Within DFT-r2SCAN, Tb3Ni6Ga2 [Im-3m, no. 229] is found to have an intrinsic resistivity at 300 K of 130.5 μΩ·cm.
AlTa2O6 [P21/c, no. 14] was studied in DFT-r2SCAN, where its mass density equals 8.33 g/cm³, its formation energy with respect to competing phases equals 33 meV per atom and its E_coh equals 7.13 eV/atom.
Zr3Ge2 [P4/mbm, no. 127] was studied in DFT-r2SCAN, where its G-modulus equals 86 GPa and its elastic modulus equals 211 GPa.
BiAl2Se4 [P4/nnc, no. 126] was studied in derived from AMSET without the carriers' screening of phonons (r2SCAN's bands fitted to HSE06's, with spin-orbit coupling), and from the phonons' Boltzmann equation (r2SCAN+rVV10), where its n-type zT_max at 900 K with κ_lat extrapolated from 300 K equals 0.089.
The (110) surface of LaGa2Al2 [I4/mmm] was studied in DFT-r2SCAN, where its surface energy equals 0.87 J/m².
Hf4Zr4N5 [Pmm2] was studied in DFT-r2SCAN, where its mass density equals 10.04 g/cm³, its formation energy with respect to competing phases equals 55 meV per atom, its E_coh equals 7.05 eV/atom and its DOS(EF) equals 0.41 per eV per atom.
Within DFT-r2SCAN, Ta4GeC2 [Cmcm, no. 63] is found to have a ratio of the second-largest to the largest principal plasma energy of 0.87, a solar absorptivity of a planar surface of 41 %, a luminous transmittance in daylight (10 nm film) of 19 %, a quasi-static Q_LSPR (−ε1/ε2) at 633 nm of 0.00, a reflectance R at λ = 633 nm of 56 % and a reflectance difference between polarizations at 633 nm of 7 points.
Within DFT-HSE06, MnBO3 [C2/c] (temperature: 300) (remark: without scattering by spins) is found to have a phonon thermal conductivity in the direction of highest conductivity at 300 K from HSE06 Boltzmann transport calculations of 20.76 W m-1 K-1, a mean lattice contribution to the thermal conductivity at 300 K with all elements monoisotopic (Boltzmann equation, HSE06) of 15.00 W m-1 K-1, a 300 K lattice thermal conductivity (LTC) along a from the Peierls–Boltzmann equation using HSE06 of 11.43 W m-1 K-1, a κ_lat along the b axis at 300 K from the phonon Boltzmann equation in HSE06 of 20.76 W m-1 K-1 and a κL,c (300 K, BTE, HSE06) of 7.10 W m-1 K-1.